Simulation summary

We ran GGA-PBEsol on F interstitial at the 60° 1/2⟨110⟩ dislocation in platinum (Fm-3m, no. 225) (dislocation with b = 1/2⟨110⟩ lying along ⟨110⟩ in the (111) slip plane, defect–image distance 8.3 Å along the line) and found that its F nearest-neighbour distance in bulk is 2.06 angstrom and its q_Löwdin(F), bulk is -0.46 e.